DFT results

1. wz-GaN with a cation-site B concentration of 4.17%, (0001) film at +1% biaxial strain, one quasi-random Ga46B2N48 cell: HSE06 on r²SCAN+rVV10 geometries (remark: this method missed its lab check) calculated band gap (counting any defect levels) 3.28 eV
2. Al₀.₆₇Sc₀.₃₃N:Ca (layered hexagonal, planarity enforced, Ca = 12.5% of cations, compensating V_N = 4.17% of N sites), stress-free, one quasi-random Al26Sc16Ca6N46 cell: HSE06 on r²SCAN+rVV10 geometries (remark: this method missed its lab check) calculated band gap (counting any defect levels) 2.08 eV
3. t-HfO₂ (space group P42/nmc) with uncompensated vacancies on 3.12% of the O sublattice, clamped to the polar phase's (001) plane at -2% biaxial strain, in its own lowest orientation, Hf32O62 cell: DFT (LDA) (remark: not checked against measurements) calculated band gap (counting any defect levels) 1.14 eV
4. rutile TiO₂ with 2 Ti replaced by La and 1 by Mo in a supercell of 8 formula units, lowest arrangement found, stress-free, space group P1: DD-PBE0 on r²SCAN+rVV10 geometries (remark: not checked against measurements; the rutile cell is partly reconstructed) calculated band gap 4.01 eV
5. α-PbO2-type TiO2 with 1 La for Ti and 1 Ta for Ti in 8 formula units, lowest arrangement found, stress-free, space group C2: HSE06 on r²SCAN+rVV10 geometries (remark: not checked against measurements; the α-PbO2-type cell is partly reconstructed; the α-PbO2-type cell's phonons weren't tested) calculated band gap 4.06 eV
6. GaN:Ca,Zr (12.5 and 12.5 cat%, respectively), layered hexagonal structure with the layers fixed flat, stress-free, one quasi-random Ga36Ca6Zr6N48 cell: HSE06 on r²SCAN+rVV10 geometries (remark: this method missed its lab check) calculated band gap (counting any defect levels) 2.31 eV
7. Lu-substituted m-phase Hf₀.₅Zr₀.₅O₂ (P21/c) with a Lu cation fraction of 6.25% and a compensating O-vacancy fraction of 1.56%, stress-free, one quasi-random Hf15Zr15Lu2O63 cell: DFT (LDA) (remark: not checked against measurements) calculated band gap (counting any defect levels) 3.37 eV
8. rutile TiO2 with 2 Y for Ti and 1 O vacancy in 8 formula units, lowest arrangement found, (001) film at -2% biaxial strain, space group Imm2: HSE06 on r²SCAN+rVV10 geometries (remark: not checked against measurements) calculated band gap 4.21 eV
9. centrosymmetric orthorhombic (Pbcn) HfO₂ with Y dopants on 12.5% and Nb dopants on 12.5% of the metal sites, stress-free, one quasi-random Hf24Y4Nb4O64 cell: DFT-PBEsol (remark: not checked against measurements) calculated band gap (counting any defect levels) 3.66 eV
10. a (110) superlattice of rutile TiO2 and SnO2, 2 and 2 cation planes in turn, stress-free, space group P-1: HSE06 on r²SCAN+rVV10 geometries (remark: not checked against measurements) calculated band gap 3.58 eV
11. Ge-substituted Hf₀.₅Zr₀.₅O₂ with the tetragonal P42/nmc structure and an Ge cation fraction of 6.25%, clamped to the polar phase's (001) plane at +2% biaxial strain, in its own lowest orientation, one quasi-random Hf15Zr15Ge2O64 cell: HSE06 on r²SCAN+rVV10 geometries (remark: not checked against measurements; the tetragonal cell is distorted, and is tetragonal only on average) calculated band gap (counting any defect levels) 5.85 eV
12. Sr₄Ti₃O₁₀ (Ruddlesden-Popper), (001) film at +0.5% biaxial strain, space group I4/mmm: DD-PBE0 on r²SCAN+rVV10 geometries (remark: not checked against measurements) calculated band gap 3.44 eV
13. Hf-substituted anatase TiO₂ (5 Hf on Ti sites per 8 formula units), one quasi-random cell, stress-free, space group P2: DD-PBE0 on r²SCAN+rVV10 geometries (remark: not checked against measurements) calculated band gap 4.81 eV
14. polar o-HfO₂ with 3.12% of the cations replaced by Ca and 1.56% of the O sites left vacant as compensation, (001) film at +2% biaxial strain, one quasi-random Hf31CaO63 cell: HSE06 on r²SCAN+rVV10 geometries (remark: not checked against measurements) calculated band gap (counting any defect levels) 5.17 eV
15. antipolar orthorhombic (Pbca) ZrO2 with Gd on 6.25% of the cation sites and Ta on 6.25% of the cation sites, stress-free, one quasi-random Zr28Gd2Ta2O64 cell: r²SCAN+rVV10 (remark: not checked against measurements; 4f levels left out) calculated band gap (counting any defect levels) 4.12 eV
16. wurtzite AlN with Sc on 16.7% of the cation sites, (0001) film at +3% biaxial strain, one quasi-random Al40Sc8N48 cell: DFT (LDA) (remark: the same calculation in HSE06 missed its lab check) calculated band gap (counting any defect levels) 3.08 eV